Calculated properties

We ran DD-r²SCAN on nitrogen at the oxygen position in monoclinic hafnia in P21/c, #14 (on the O site with 3 Hf neighbours at a mean 2.08 Å, net spin 0 μB at charge +5 and 1 μB at charge +4) (remark: it has rearranged away from the named sites; an unsure charge correction; the host also self-traps holes; such values missed their lab check) and found that its vertical photoionization energy (hole release from charge +5) is 2.31 eV.